Simulation summary

HSE06 run on Ba4 Li1 Nb3 O12 [Im-3m, No. 229] finished: theoretical minimum direct energy gap = 4.177 eV, median photon energy of the optical transitions = 9.817 eV
HSE06 run on Ga1 N1 O1 Zn1 [Pca2_1, No. 29] finished: theoretical minimum direct energy gap = 2.668 eV, median photon energy of the optical transitions = 9.490 eV
HSE06 run on ZrNI (zirconium nitride iodide), freestanding sheet, same cell size and shape as UNI finished: theoretical minimum direct energy gap = 2.633 eV
DD-PBE0 run on C7H5Bi [Pc] finished: theoretical minimum direct energy gap = 2.716 eV
GW (G0W0 from HSE06) run on O7 Sb2 Zn2 [C2/m, No. 12] finished: theoretical minimum direct energy gap = 4.545 eV
HSE06+D3 run on S3 Sb4 Se2 Te1 [P3m1, No. 156], +1.5% strain applied along the [1-100] axis finished: theoretical minimum direct energy gap = 0.757 eV, energy difference ΔE with respect to the unstrained lattice = 1.093 meV per atom, uniaxial stress (tension positive) = 0.823 GPa
PBEsol run on Ba1 Hf4 O12 Sr3 [Amm2, No. 38] finished: theoretical minimum direct energy gap = 4.037 eV
LDA run on Ca2 Cu4 Ge1 S8 Si1 [Amm2, No. 38] finished: theoretical minimum direct energy gap = 1.440 eV
PBEsol run on Y6ScInN8 [P2/m], -1.5% biaxial strain in the (100) plane, other dimensions held finished: theoretical minimum direct energy gap = 0.342 eV
PBEsol run on SnC (tin monocarbide) [P6_3mc, No. 186], +1.6% strain applied along the [11-20] axis finished: theoretical minimum direct energy gap = 0.796 eV
optPBE-vdW run on Ba1 Bi4 O12 Sr1 [C2/m, No. 12], biaxial ε∥ = -1.6%, (001) plane finished: theoretical minimum direct energy gap = 1.533 eV
r2SCAN+D3(BJ) run on C13H12N2O2 [P-1], +0.8% biaxial strain in the (001) plane finished: theoretical minimum direct energy gap = 2.606 eV
HSE06 run on BiAlO3 [P21/m] finished: theoretical minimum direct energy gap = 3.968 eV, G_Hill = 44.17 GPa, Young's modulus (Voigt–Reuss–Hill average) = 110.1 GPa, Poisson's ratio from the Hill-averaged bulk and shear moduli = 0.246, longitudinal sound velocity vl (polycrystalline) = 4.282 km s⁻¹, polycrystalline shear wave velocity = 2.484 km s⁻¹
HSE06 run on Rb2SBr4 [I4/mmm] finished: theoretical minimum direct energy gap = 3.184 eV, G_Hill = 5.17 GPa, Young's modulus (Voigt–Reuss–Hill average) = 13.04 GPa, elastic stiffness c11 = 16.55 GPa, elastic stiffness c12 = 4.59 GPa, elastic stiffness c13 = 5.64 GPa
vdW-DF2 run on Cd1 Se4 Sn2 Zn1 [I-42m, No. 121] finished: theoretical minimum direct energy gap = 0.446 eV
r2SCANh run on calcium ferrite-type CaAl2O4 [Pnma], -1.5% biaxial strain in the (001) plane finished: theoretical minimum direct energy gap = 6.311 eV
r2SCAN run on Al5 As6 In2 Sb1 [R3m, No. 160] (remark: doubtful: the gap is so narrow that the bands may be crossed or inverted) finished: theoretical minimum direct energy gap = 0.145 eV
PBEsol run on Al2 In1 N4 Y1 [P3m1, No. 156] finished: theoretical minimum direct energy gap = 1.310 eV
revPBE0 run on Au1 Br2 Cl1 K2 Rb2 [P2/m, No. 10], biaxial ε∥ = +1.2%, (001) plane finished: theoretical minimum direct energy gap = 4.598 eV
WC run on Xe (xenon) [Im-3m, No. 229] finished: theoretical minimum direct energy gap = 6.356 eV [experiment: Xe (solid, Fm-3m): band gap = 9.27 eV]
vdW-DF-C09 run on Al4 Ga1 P5 [I-4m2, No. 119], same cell size and shape as GaAl4As5 finished: theoretical minimum direct energy gap = 1.675 eV
HSE06 run on Be1 Ge1 Li1 Na1 Se4 [I-4, No. 82] finished: theoretical minimum direct energy gap = 3.457 eV, mh* (harmonic average over directions) = 0.614 m_0
PBEsol+D3 run on rhombohedral double perovskite Ba2BiSbO6, biaxial ε∥ = +1%, (0001) plane finished: theoretical minimum direct energy gap = 2.756 eV
r2SCAN+D3(BJ) run on Hf1 S2 Se4 Zr2 [P3m1, No. 156] finished: theoretical minimum direct energy gap = 1.221 eV